Simulation summary

At the r2SCAN+SOC level, TaAg2Pt2 (Cm) shows an E_f of -0.2 eV atom⁻¹.

At the SevenNet-l3i5 (machine-learned potential) level, neutral C_i in SnSi7C8 (C2) (supercell size: 48 atoms, reference: pure elements) shows a defect formation enthalpy ΔH_f of 3.1 eV.

At the HSE06 hybrid DFT level, neutral As_i in InGa3P2As2 (R3m) (48-site supercell) shows a calculated energy of the lowest unoccupied state relative to the highest occupied state of 0.000 eV.

At the r2SCAN+rVV10 level, Pb_In in Li2InAlSe4 (I-42m) (site fraction 1/4) shows a substitution energy E_sub of 1.4 eV.

At the TASK level, the RuAl12 (001) surface (Im-3) (11.2 Å thick) shows a D(E) averaged from about 0.2 eV below to about 0.2 eV above E_F of 0.290 states/eV per atom.

According to GGA-PBEsol, As_Si (8-fold site) in BaPd6Si4 (P-6m2) (site fraction 1/12) has a D(E) averaged from about 0.4 eV below to about 0.4 eV above E_F of 0.435 states/eV per atom.

At the vdW-DF level, a (110) film of La2Sc (t ≈ 10 Å, outermost La atoms replaced with Ag) shows a D(E) averaged from about 0.2 eV below to about 0.2 eV above E_F of 1.308 states/eV per atom.

According to SOGGA, Li_Ga in IrGa4Al (I4/mcm) (site fraction 1/16) (remark: doubtful) has a substitution energy E_sub of 0.1 eV.

According to r2SCAN+rVV10, Te_Al in rhombohedral BiAlO3 (R3c) (site fraction 1/8) has a substitution energy E_sub of 9.9 eV.

According to r2SCAN meta-GGA, the MgYPt2Si2 (11-20) surface (P-3m1) (6.3 Å thick) (remark: doubtful) has a D(E) averaged from about 0.2 eV below to about 0.2 eV above E_F of 0.543 states/eV per atom.

According to HSE06 hybrid DFT, Pb_Ag (site 1 of 2) in Ag2TlAlS4 (I-4) (site fraction 1/8) (remark: doubtful: it includes the strain energy of another functional's geometry) has a substitution energy E_sub of 1.0 eV.

According to HSEsol, the CaMnF6 (100) surface (C2/m) (11.7 Å thick) has a max. atomic spin moment m_s of 2.637 μB.

According to GGA-PBEsol, a neutral O vacancy in La4In2O (I4/mmm) (35-atom cell, from the pure elements) has a defect formation enthalpy ΔH_f of 6.1 eV.

According to HSE06+D3(BJ), a sheet of W3Mo2S7Se3 (Cm) (1-layer) (remark: doubtful) has a conduction band minimum below the vacuum level of 3.6 eV.

At the DFT-LDA level, neutral Sb_As (next to 1 Al and 3 Ga) in Ga2Al2AsSb3 (Pm) (supercell size: 32 atoms, reference: pure elements) (remark: doubtful: it includes the strain energy of another functional's geometry) shows a defect formation enthalpy ΔH_f of 0.3 eV.

At the GGA-PBEsol level, the BaCuTeO6 (11-20) surface (P312) (7.7 Å thick) shows a D(E) averaged from about 0.2 eV below to about 0.2 eV above E_F of 0.681 states/eV per atom.

According to PET-MAD-S 1.6+D3(BJ) (machine-learned potential), Ba3MoO6 (R-3) has a G_VRH of 23.72 GPa, an aggregate Young's modulus Y (VRH) of 65.56 GPa, an elastic stiffness constant C11 of 132.5 GPa, an elastic stiffness constant C12 of 69.95 GPa, an elastic stiffness constant C13 of 75.62 GPa and an elastic stiffness constant C33 of 126.7 GPa.

According to DFT-LDA, Ni8Sn2Sb (Immm) (remark: doubtful: it includes the strain energy of another functional's geometry) has an E_f of -0.1 eV atom⁻¹.

According to HSE06 hybrid DFT, the Pb4SnSe2Te3 (100) surface (Imm2) (8.9 Å thick) has a surface energy σ of 0.2 J/m².

According to PET-OMat-S (machine-learned potential), a neutral Rh vacancy in MgRh4Ge6 (I-42m) (33-atom cell, from the pure elements) has a defect formation enthalpy ΔH_f of 2.2 eV.

At the SevenNet-l3i5 (machine-learned potential) level, Ca4IrPt (C2/c) shows a volume of 27 Å³/atom.

At the GGA-PBEsol level, the ZnSiO3 (010) surface (Pnc2) (7.2 Å thick) shows a calculated electronic band gap of 2.8 eV.

According to SevenNet-l3i5 (machine-learned potential), Cu2CdO4 (Fd-3m) has an E_f of -0.6 eV atom⁻¹.

At the r2SCAN meta-GGA level, neutral v_Zn (next to 2 Zn) in Sr3Zn3Al (P-1) (28-site supercell) shows a D(E) averaged from about 0.4 eV below to about 0.4 eV above E_F of 0.662 states/eV per atom.